Simulation summary

We ran r2SCAN ΔSCF on HSE06 geometries on a Hf atom (bonded to 5 O at 1.95 to 2.12 Å; 4.5 Å from the defect's centre; 1.3 Å into the amorphous HfO2 from the interface) at an O vacancy with added H (charge +3; 0.9 Å into the amorphous HfO2 from the interface) in a stack of a-HfO₂-coated a-SiO₂ (remark: atoms' shifts narrowly missed their lab check; one small model of the interface; includes a wider rearrangement of the stack; atoms move off their sites; the passivant doesn't stay bonded at the defect; the frozen core made Hf's shifts 21% too large in test molecules) and found that its Hf 4f binding energy shift with respect to the same atom without the defect is 1.14 eV.